{"compound": "tetragonal rutile tin dioxide", "system": "gallium replacing tin, charge +1, spin 1, about C2v symmetry, nucleus: Sn with 6 O at 2.06 to 2.07 Å, 4.68 Å from the atom with the most spin, mean of 2 alike", "method": "DD-PBE0 on HSE06 geometries", "remark": "the isotropic part lacks core polarization", "a_iso(¹¹⁹Sn) [MHz]": 6.42, "anisotropic part (A∥ − a)/2 of the ¹¹⁹Sn hyperfine interaction [MHz]": 0.15}